1. orthorhombic Ga<sub>4</sub>S<sub>4</sub>TeSe [Imm2, no. 44]: PBEsol+SOC (remark: doubtful) hole mass (harmonic mean over directions) 2.373 m_e
2. orthorhombic Pb<sub>2</sub>ZnO<sub>3</sub> [Immm, no. 71]: BEEF-vdW hole mass (harmonic mean over directions) 0.365 m_e